DFT results

O2W (P6_3/mmc, #194) by r2SCAN+rVV10 -> net magnetic moment μ 0.00 μB per atom